- Li<sub>4</sub>SnS<sub>4</sub> (Cmcm): a learned potential, which relaxed it where DFT didn't volume from machine-learning force field relaxation without DFT refinement 19.51 Å3/atom, formation energy of the structure optimised solely with a machine-learnt potential -1.242 eV/atom, E<sub>hull</sub> (ML potential only, no DFT relaxation) 7 meV per atom
- CaO<sub>2</sub>H<sub>2</sub> (P6<sub>3</sub>mc): the learned potential PET-MAD, at its own relaxed structure and not DFT's volume from machine-learning force field relaxation without DFT refinement 9.91 Å3/atom, formation energy of the structure optimised solely with a machine-learnt potential -1.856 eV/atom, E<sub>hull</sub> (ML potential only, no DFT relaxation) 166 meV per atom
- Sc3Pt3Be2 (P63/mcm): a learned potential, which relaxed it where DFT didn't volume from machine-learning force field relaxation without DFT refinement 15.88 Å3/atom, formation energy of the structure optimised solely with a machine-learnt potential -0.780 eV/atom, E<sub>hull</sub> (ML potential only, no DFT relaxation) 221 meV per atom
- Na<sub>6</sub>Fe<sub>4</sub>O<sub>9</sub> (P1): a learned potential, which relaxed it where DFT didn't volume from machine-learning force field relaxation without DFT refinement 13.23 Å3/atom, formation energy of the structure optimised solely with a machine-learnt potential -1.732 eV/atom, E<sub>hull</sub> (ML potential only, no DFT relaxation) 63 meV per atom
- SrSnN2 (Amm2): a learned potential, which relaxed it where DFT didn't volume from machine-learning force field relaxation without DFT refinement 16.23 Å3/atom, formation energy of the structure optimised solely with a machine-learnt potential -0.299 eV/atom, E<sub>hull</sub> (ML potential only, no DFT relaxation) 165 meV per atom
- Ca<sub>2</sub>Rh<sub>2</sub>CdSn<sub>2</sub> (C2/m): a learned potential, which relaxed it where DFT didn't volume from machine-learning force field relaxation without DFT refinement 23.04 Å3/atom, formation energy of the structure optimised solely with a machine-learnt potential -0.431 eV/atom, E<sub>hull</sub> (ML potential only, no DFT relaxation) 190 meV per atom
- Sc<sub>2</sub>Ti<sub>6</sub>Ni<sub>9</sub>Si<sub>2</sub> (P-6m2): the learned potential PET-OMATPES, at its own relaxed structure and not DFT's volume from machine-learning force field relaxation without DFT refinement 13.23 Å3/atom, formation energy of the structure optimised solely with a machine-learnt potential -0.518 eV/atom, E<sub>hull</sub> (ML potential only, no DFT relaxation) 56 meV per atom
- Ir2SnB2 (Fddd): the learned potential PET-MAD, at its own relaxed structure and not DFT's volume from machine-learning force field relaxation without DFT refinement 14.52 Å3/atom, formation energy of the structure optimised solely with a machine-learnt potential -0.135 eV/atom, E<sub>hull</sub> (ML potential only, no DFT relaxation) 133 meV per atom
- NaH<sub>4</sub>BO<sub>4</sub> (Pba2): a learned potential, which relaxed it where DFT didn't volume from machine-learning force field relaxation without DFT refinement 8.11 Å3/atom, formation energy of the structure optimised solely with a machine-learnt potential -1.698 eV/atom, E<sub>hull</sub> (ML potential only, no DFT relaxation) 21 meV per atom
- ZrTi<sub>4</sub>N<sub>4</sub> (I4/m): the learned potential PET-MAD, at its own relaxed structure and not DFT's volume from machine-learning force field relaxation without DFT refinement 11.06 Å3/atom, formation energy of the structure optimised solely with a machine-learnt potential -1.820 eV/atom, E<sub>hull</sub> (ML potential only, no DFT relaxation) 40 meV per atom
- MnAuSn (P63mc): a learned potential, which relaxed it where DFT didn't volume from machine-learning force field relaxation without DFT refinement 20.38 Å3/atom, formation energy of the structure optimised solely with a machine-learnt potential -0.097 eV/atom, E<sub>hull</sub> (ML potential only, no DFT relaxation) 121 meV per atom
- GdPt<sub>6</sub>Si<sub>3</sub> (P-6m2): a learned potential, which relaxed it where DFT didn't volume from machine-learning force field relaxation without DFT refinement 15.70 Å3/atom, formation energy of the structure optimised solely with a machine-learnt potential -0.776 eV/atom, E<sub>hull</sub> (ML potential only, no DFT relaxation) 90 meV per atom
- NaV3Co2Sn6 (P6/mmm): a learned potential, which relaxed it where DFT didn't volume from machine-learning force field relaxation without DFT refinement 19.78 Å3/atom, formation energy of the structure optimised solely with a machine-learnt potential 0.042 eV/atom, E<sub>hull</sub> (ML potential only, no DFT relaxation) 217 meV per atom
- Rh<sub>6</sub>Al<sub>7</sub>Si<sub>2</sub> (R-3): a learned potential, which relaxed it where DFT didn't volume from machine-learning force field relaxation without DFT refinement 14.80 Å3/atom, formation energy of the structure optimised solely with a machine-learnt potential -0.821 eV/atom, E<sub>hull</sub> (ML potential only, no DFT relaxation) 109 meV per atom
- Li<sub>2</sub>In<sub>3</sub> (P4/m): the learned potential PET-MAD, at its own relaxed structure and not DFT's volume from machine-learning force field relaxation without DFT refinement 21.02 Å3/atom, formation energy of the structure optimised solely with a machine-learnt potential -0.277 eV/atom, E<sub>hull</sub> (ML potential only, no DFT relaxation) 22 meV per atom
- CsIn<sub>4</sub>Cl<sub>5</sub> (C2): the learned potential PET-MAD, at its own relaxed structure and not DFT's volume from machine-learning force field relaxation without DFT refinement 33.64 Å3/atom, formation energy of the structure optimised solely with a machine-learnt potential -1.202 eV/atom, E<sub>hull</sub> (ML potential only, no DFT relaxation) 64 meV per atom
- Ba<sub>3</sub>Fe<sub>2</sub>O<sub>6</sub> (I4/mmm): the learned potential PET-OMATPES, at its own relaxed structure and not DFT's volume from machine-learning force field relaxation without DFT refinement 15.63 Å3/atom, formation energy of the structure optimised solely with a machine-learnt potential -2.428 eV/atom, E<sub>hull</sub> (ML potential only, no DFT relaxation) -50 meV per atom
- Cs<sub>2</sub>Mn<sub>3</sub>Au<sub>12</sub>Pb<sub>2</sub> (R-3m): the learned potential PET-OMATPES, at its own relaxed structure and not DFT's volume from machine-learning force field relaxation without DFT refinement 21.86 Å3/atom, formation energy of the structure optimised solely with a machine-learnt potential -0.161 eV/atom, E<sub>hull</sub> (ML potential only, no DFT relaxation) 149 meV per atom
- Hf<sub>5</sub>CoCd<sub>2</sub> (I4/mcm): the learned potential PET-OMATPES, at its own relaxed structure and not DFT's volume from machine-learning force field relaxation without DFT refinement 20.17 Å3/atom, formation energy of the structure optimised solely with a machine-learnt potential -0.027 eV/atom, E<sub>hull</sub> (ML potential only, no DFT relaxation) 150 meV per atom
- CsMnTe<sub>2</sub> (I-4m2): the learned potential PET-OMATPES, at its own relaxed structure and not DFT's volume from machine-learning force field relaxation without DFT refinement 38.14 Å3/atom, formation energy of the structure optimised solely with a machine-learnt potential -0.826 eV/atom, E<sub>hull</sub> (ML potential only, no DFT relaxation) 103 meV per atom
- Ti<sub>3</sub>Pt<sub>3</sub>SnSi<sub>2</sub> (P3m1): a learned potential, which relaxed it where DFT didn't volume from machine-learning force field relaxation without DFT refinement 17.58 Å3/atom, formation energy of the structure optimised solely with a machine-learnt potential -0.873 eV/atom, E<sub>hull</sub> (ML potential only, no DFT relaxation) 85 meV per atom
- MnAs<sub>2</sub>O<sub>5</sub> (C2): the learned potential PET-OMATPES, at its own relaxed structure and not DFT's volume from machine-learning force field relaxation without DFT refinement 15.99 Å3/atom, formation energy of the structure optimised solely with a machine-learnt potential -1.488 eV/atom, E<sub>hull</sub> (ML potential only, no DFT relaxation) 53 meV per atom
- RbMn<sub>2</sub>PTe (I4mm): a learned potential, which relaxed it where DFT didn't volume from machine-learning force field relaxation without DFT refinement 27.33 Å3/atom, formation energy of the structure optimised solely with a machine-learnt potential -0.653 eV/atom, E<sub>hull</sub> (ML potential only, no DFT relaxation) 151 meV per atom
- Cs3AuSn2 (Cm): a learned potential, which relaxed it where DFT didn't volume from machine-learning force field relaxation without DFT refinement 48.16 Å3/atom, formation energy of the structure optimised solely with a machine-learnt potential -0.266 eV/atom, E<sub>hull</sub> (ML potential only, no DFT relaxation) 57 meV per atom